hexagonal CoK6Se4 (P6_3mc), calculated at 300 K by r2SCAN+rVV10 → frequency below which heat is carried in 100 nm grains (50%) 37 cm-1, frequency below which heat is carried in 100 nm grains (90%) 97 cm-1
monoclinic copper germanium sulfide (Cc), calculated at 300 K by r2SCAN → frequency below which heat is carried in 100 nm grains (50%) 50 cm-1, frequency below which heat is carried in 100 nm grains (90%) 87 cm-1
tetragonal lutetium oxybromide (P4/nmm), calculated at 600 K by r2SCAN+rVV10 → frequency below which heat is carried in 100 nm grains (50%) 94 cm-1, frequency below which heat is carried in 100 nm grains (90%) 495 cm-1
triclinic AuO6Y3 (P-1), calculated at 300 K by r2SCAN → frequency below which heat is carried in 100 nm grains (50%) 88 cm-1, frequency below which heat is carried in 100 nm grains (90%) 261 cm-1